First-principles data

| Compound | Space group | System | Method | Remark | Result | measured |
|---|---|---|---|---|---|---|
| IF3 | Cmc21 | - | LDA | doubtful | V/N 15 A^3/atom | - |
| rutile GeO2 | - | - | HSE06 | - | theoretical E_gap 3.3 eV | band gap 4.68 eV (rutile) |
| GeSi5 | P3m1 | at 3 GPa | PBE | - | V/N 20 A^3/atom | - |
| Al3N8Sc5 | P-6m2 | - | r2SCAN+rVV10 | - | hole eff. mass (directional harmonic avg.) 0.404 m₀ | - |
| As2CdK4 | R-3m | - | PBEsol | - | theoretical E_gap 0.6 eV | - |
| Al2TaTi | Amm2 | -1% biaxial strain in the (010) plane | PBEsol | - | a-axis length 2.773 Å; lattice parameter b 5.630 Å; unit-cell edge length c 24.36 Å; density 7.410 g/cm^3; average distance from each atom to its closest neighbor 2.773 Å; shortest Al–neighbor distance in the first coordination shell 2.773 Å | - |
| AsBr3Mg2Pb | P4/mmm | - | PET-OMat-S (machine-learned potential) | - | elastic constant C44 15.17 GPa | - |
| CuZnO2 | P3m1 | - | r2SCAN | - | formation energy -1.0 eV/atom | - |